1. [1-10] asymmetric tilt grain boundary Σ11 (995)//(-3 -3 13) of fcc rhodium: r2SCAN meta-GGA (remark: not checked against measurements; a lower structure may exist; may depend on the cell's size) W_sep referenced to bulk-cut surfaces after relaxation 4.11 J/m²